Crystal & Functional & Nearest-neighbor Se distance at the lowest-energy site [Å] & Height above the topmost atom of the clean surface at the most stable adsorption site [Å] & Bader charge at the preferred adsorption site [e] & Adatom local spin magnetic moment, magnitude, by Hirshfeld analysis at the energetically most favourable site [μ_B] \\
\hline
a single In adatom on monolayer MoSe2 & r2SCAN+rVV10 & 2.99 & 2.28 & 0.62 & 0.10 \\